Calculated properties

## alpha-GaN (10-10) surface, 8.3 Å film
PBE results
ionization energy: 5.71 eV
measured: GaN (P63mc): ionisation energy = 7.5 eV (p-type; sum of electron affinity and band gap)

## CrCl3, sheet
HSEsol results
ionization energy: 8.40 eV

## hexagonal LaCl3 (P63/m), (0001) surface, 4.3 Å film
r2SCAN+D4 results
ionization energy: 8.66 eV

## rhombohedral TiTe2 (R3m, #160), sheet, 2 layers
rev-vdW-DF2 results
remark: doubtful
ionization energy: 5.54 eV